Simulation summary

At the r2SCAN+rVV10 level, lanthanum and gadolinium co-doped monoclinic Hf$_{0.5}$Zr$_{0.5}$O$_2$ (P21/c) on 3.12% and 3.12% of cation sites respectively, with 1.56% of O sites vacant for charge compensation (no applied stress, one SQS realization with cell contents Hf$_{15}$Zr$_{15}$LaGdO$_{63}$) shows a mass density ρ of 7.902 g/cc and an effective polar optical phonon frequency of 336 cm-1.